Calculated properties

[PET-OMat-S (machine-learned potential)] CuSr₂O₂Br(112̄0) surface [R3̄m], 6.0 Å thin film: surface energy = 0.62 J/m²
[PET-OMat-S (machine-learned potential)] PdRu₄Si₅(110) surface [P4/mmm], 6.2 Å thin film: surface energy = 1.23 J/m²
[PBEsol] Ga₂AsBi(110) surface [I4̄2d], 6.4 Å thin film: surface energy = 0.55 J/m²
[r2SCAN] Y2CoMnO6 [P21/c], (010) surface, 5.6 Å film: surface energy = 1.45 J/m²
[PET-OMat-S (machine-learned potential)] ZrHf₂Sc₃N₆(010) surface [C2/m], 14.3 Å thin film: surface energy = 2.61 J/m²
[HSE06] TlBeCl₃(110) surface [C2/m], 6.8 Å thin film: surface energy = 0.08 J/m²
[PBEsol] L21 AlMn₂Ti(110) surface, 4.2 Å thin film (remark: doubtful): surface energy = 2.36 J/m²
[PBEsol] HfTiV2N4 [R3m], (11-20) surface, 6.0 Å film: surface energy = 2.46 J/m²
[PBEsol] MnBSi(010) surface [P2₁/m], 7.1 Å thin film: surface energy = 2.73 J/m²
[r2SCAN] Ti₃HfC₂As₂(112̄0) surface [P3m1], 8.0 Å thin film: surface energy = 2.02 J/m²
[HSE12] Y5CS5 [C2/m], (100) surface, 11.5 Å film (remark: doubtful: it includes the strain energy of another functional's geometry): surface energy = 1.36 J/m²
[HISS] Al₂InAsSb₂(010) surface [Imm2], 12.9 Å thin film (remark: doubtful: it includes the strain energy of another functional's geometry): surface energy = 0.66 J/m²
[PBEsol] In₃Pd₂(112̄0) surface [P3̄m1], 6.8 Å thin film: surface energy = 0.99 J/m²
[LDA] InSbTe₄(010) surface [C2/m], 8.6 Å thin film: surface energy = 0.53 J/m²
[PET-OMat-S (machine-learned potential)] PdV₂(100) surface [P4/nmm], 5.9 Å thin film: surface energy = 2.24 J/m²
[r2SCAN] InAgIrMg(110) surface [F4̄3m], 6.8 Å thin film: surface energy = 1.11 J/m²
[PET-OMAD-S (machine-learned potential)] Bi₂Rh₂Sr(010) surface [P2₁/m], 9.5 Å thin film: surface energy = 0.64 J/m²
[LDA] Pt₂Mo(001) surface [Immm], 12.4 Å thin film: surface energy = 3.11 J/m²
[PBEsol] tetragonal GeP(110) surface, 10.0 Å thin film: surface energy = 0.66 J/m²
[r2SCAN] Ta₂AlScO₈(010) surface [Cmmm], 10.1 Å thin film: surface energy = 0.62 J/m²
[PBEsol] Zr2Nb2CN3 [R3m], (11-20) surface, 7.9 Å film: surface energy = 2.90 J/m²
[PET-OMat-S (machine-learned potential)] RhSrGe₃(100) surface [I4mm], 8.8 Å thin film: surface energy = 0.73 J/m²
[r2SCAN] Ni₂YSb₂(100) surface [P4/nmm], 8.7 Å thin film: surface energy = 0.78 J/m²
[LDA] Zn₂AgSc(110) surface [Fm3̄m], 13.5 Å thin film (remark: doubtful: it includes the strain energy of another functional's geometry): surface energy = 1.59 J/m²